Simulation summary

Calculations on NaMg(SO<sub>4</sub>)F (#15) with r2SCAN yield an effective mass m<sub>n</sub>* for electrons 23° away from the c axis of 0.51 m₀, an electron effective mass along [010] of 0.51 m₀ and a conduction-band effective mass 23° off the bc-plane normal of 0.55 m₀.

Calculations on K3PbMn2F9 (P-3m1) with r²SCAN+U yield an electron effective mass in the ab plane of 1.5 m₀ and an electron effective mass along c of 4.7 m₀.

With r2SCAN, we obtain for Li<sub>2</sub>BaPa<sub>2</sub>O<sub>7</sub> (#139) an electron effective mass in the ab plane of 11 m₀.

With r²SCAN+rVV10, we obtain for plutonium tetrafluoride (#69) a m<sub>e</sub>*[100] of 6.4 m₀ and an electron effective mass along [010] of 7.4 m₀.

Calculations on baddeleyite-type hafnium oxide with r2SCAN yield a conduction-band effective mass 12° off the bc-plane normal of 1.1 m₀, an electron effective mass along [010] of 1.3 m₀ and an effective mass m<sub>n</sub>* for electrons 12° away from the c axis of 5.2 m₀.

Calculations on C<sub>36</sub>H<sub>20</sub>N<sub>10</sub>O<sub>10</sub>Pb<sub>2</sub> (#2) with r²SCAN+rVV10 yield a conduction-band effective mass at 5° from the a axis of 2.4 m₀, an effective mass m<sub>n</sub>* for electrons 10° away from the c axis of 8.1 m₀ and an electron effective mass at 8° from the normal to the ac plane of 12 m₀.

Calculations on C<sub>14</sub>H<sub>13</sub>PS (#4) with r²SCAN+rVV10 yield a conduction-band effective mass at 7° from the a axis of 2.6 m₀, an electron effective mass along [010] of 4.1 m₀ and a m<sub>e</sub>* at 7° from the ab-plane normal of 4.7 m₀.

With r2SCAN, we obtain for AgIn(BF<sub>4</sub>)<sub>2</sub> (#147) an electron effective mass in the ab plane of 0.93 m₀ and an electron effective mass along c of 0.58 m₀.

Calculations on Ag<sub>2</sub>NiMn<sub>2</sub>S<sub>6</sub> (#12) with r2SCAN yield a conduction-band effective mass at 2° from the a axis of 0.91 m₀, an electron effective mass along [010] of 1.4 m₀ and a m<sub>e</sub>* at 2° from the ab-plane normal of 6.3 m₀.

Calculations on NaCdP (#62) with r2SCAN yield an electron effective mass along c of 0.074 m₀, an electron effective mass along [010] of 0.078 m₀ and a m<sub>e</sub>*[100] of 0.10 m₀.

With r2SCAN, we obtain for AcCrO4F (C2/m) an electron mass 4° off the [10−1] direction of 2.6 m₀, an electron effective mass along [010] of 2.8 m₀ and an electron mass 16° off the [101] direction of 2.8 m₀.

With r²SCAN+U, we obtain for Zn3Fe4Mo6O24 (P-1) an electron mass 18° off the [011] direction of 5.4 m₀, a conduction-band effective mass 17° off the bc-plane normal of 7.0 m₀ and an electron mass 17° off the [1−11] direction of 7.2 m₀.

Calculations on K<sub>2</sub>BiInBr<sub>6</sub> (#146) with r²SCAN+rVV10 yield an electron effective mass in the ab plane of 0.93 m₀ and an electron effective mass along c of 0.71 m₀.

With r2SCAN, we obtain for KGdTa<sub>2</sub>O<sub>7</sub> (#123) an electron effective mass in the ab plane of 0.37 m₀.

Calculations on BeN6O14 (Fdd2) with r²SCAN+rVV10 yield a m<sub>e</sub>*[100] of 17 m₀ and an electron effective mass along c of 40 m₀.

With r2SCAN, we obtain for SrSiTeO<sub>6</sub> (#163) an electron effective mass in the ab plane of 0.49 m₀ and an electron effective mass along c of 1.1 m₀.

Calculations on KScH<sub>2</sub>As<sub>2</sub>O<sub>8</sub> (#15) with r2SCAN yield an electron mass 4° off the [101] direction of 0.50 m₀, an electron effective mass along [010] of 0.65 m₀ and an electron mass 10° off the [10−1] direction of 0.67 m₀.

Calculations on La2ZnCrO6 (P-1) with r²SCAN+U yield a m<sub>e</sub>* at 16° from b of 2.4 m₀, a conduction-band effective mass 20° off the bc-plane normal of 6.9 m₀ and an electron mass 23° off the [101] direction of 31 m₀.

Calculations on Cs<sub>2</sub>HgBr<sub>2</sub>F<sub>2</sub> (#139) with r²SCAN+rVV10 yield an electron effective mass in the ab plane of 0.74 m₀ and an electron effective mass along c of 0.31 m₀.

With r2SCAN, we obtain for copper(I) sulfate (#15) a m<sub>e</sub>* at 14° from the ab-plane normal of 0.49 m₀, an electron effective mass along [010] of 0.93 m₀ and a conduction-band effective mass at 14° from the a axis of 1.3 m₀.

With r²SCAN+rVV10, we obtain for C<sub>17</sub>H<sub>20</sub>O<sub>2</sub> (#2) an electron mass 7° off the [1−10] direction of 13 m₀, a conduction-band effective mass 25° off the bc-plane normal of 21 m₀ and an effective mass m<sub>n</sub>* for electrons 6° away from the c axis of 42 m₀.

With r²SCAN+U, we obtain for CrO(PO<sub>4</sub>) (#62) an electron effective mass along [010] of 9.4 m₀, a m<sub>e</sub>*[100] of 12 m₀ and an electron effective mass along c of 15 m₀.

Calculations on Al2Te2O7 (C2/c) with r2SCAN yield a m<sub>e</sub>* at 13° from the ab-plane normal of 0.85 m₀, an electron effective mass along [010] of 1.2 m₀ and a conduction-band effective mass at 13° from the a axis of 3.4 m₀.

Calculations on NaCe2Ag3S6 (C2/m) with r2SCAN yield an electron effective mass along [010] of 18 m₀.

Calculations on LiSrScF6 (P-31c) with r2SCAN yield an electron effective mass in the ab plane of 33 m₀.

Calculations on C<sub>6</sub>H<sub>6</sub>AgNO<sub>2</sub> (#14) with r²SCAN+rVV10 yield a conduction-band effective mass at 2° from the a axis of 4.7 m₀, a m<sub>e</sub>* at 2° from the ab-plane normal of 13 m₀ and an electron effective mass along [010] of 13 m₀.

With r²SCAN+rVV10, we obtain for CsLi<sub>2</sub>P (#166) an electron effective mass in the ab plane of 0.40 m₀ and an electron effective mass along c of 0.22 m₀.

With r²SCAN+rVV10, we obtain for NaTl<sub>2</sub>AgI<sub>4</sub> (#10) an electron mass 5° off the [101] direction of 0.25 m₀, an electron mass 9° off the [10−1] direction of 0.51 m₀ and an electron effective mass along [010] of 0.71 m₀.

With r²SCAN+U+rVV10, we obtain for TlSnVCl6 (P312) an electron effective mass in the ab plane of 3.4 m₀ and an electron effective mass along c of 5.2 m₀.

Calculations on C<sub>28</sub>H<sub>30</sub>MnN<sub>4</sub>O<sub>8</sub> (#2) with r²SCAN+rVV10 yield a conduction-band effective mass at 2° from the a axis of 1.3 m₀ and a m<sub>e</sub>* at 17° from b of 12 m₀.

With r2SCAN, we obtain for PbNp(PO<sub>4</sub>)<sub>2</sub> (#148) an electron effective mass in the ab plane of 36 m₀ and an electron effective mass along c of 10 m₀.

Calculations on C<sub>16</sub>H<sub>23</sub>N<sub>3</sub>O<sub>5</sub> (#1) with r²SCAN+rVV10 yield a conduction-band effective mass 5° off the bc-plane normal of 2.9 m₀ and a m<sub>e</sub>* at 2° from b of 9.8 m₀.